Computed values

ordered AlSb$_{0.5}$As$_{0.5}$ [P$\bar{4}$m2], Pd substitutional on Al, ordered alloy by DD-RSH-CAM => nearest-neighbour distance d$_{NN}$ of Pd (neighbour: As), charge -2 2.49 Å, off-center displacement of Pd (charge state -2) 0.13 Å